Calculated properties

| Crystal | System | Method | Remark | Result |
|---|---|---|---|---|
| model native oxide of Mo: a-MoO3, 4.1 OH nm⁻² | reaction [C5H4N]H* + MoO2Cl2 → [C5H4N]MoO2Cl* + HCl at a full inhibitor layer of pyridine (bound by pyridine → C5H4N* + H*; 2.0 per nm²), 1.46 nm² supercell, gas pressure 10 Pa | transition-state theory on rev-vdW-DF2//r²SCAN+rVV10 | not checked against measurements; a structure isn't fully relaxed; from a constrained structure, not a true saddle; its electronic state is in doubt; one patch of a glass that a learned potential made; with estimated vibrations | log10(k/s⁻¹) from the adsorbed state at 400 °C 3.9 |
| bare TiN(100) | reaction [C6H6N]* + Ru(acac)2(CO)2 → [C6H6N]Ru(acac)2(CO)* + CO (Ru(acac)2(CO)2 = bis(acetylacetonato)dicarbonylruthenium) at a full inhibitor layer of aniline (bound by aniline → C6H6N* + ½ H2; 4.5 per nm²), 1.78 nm² cell, gas at 10 Pa | transition-state theory on optB88-vdW//r²SCAN+rVV10 | not checked against measurements; from a constrained structure, not a true saddle; with estimated vibrations | log10(k/s⁻¹) from the adsorbed state at 250 °C -47.1 |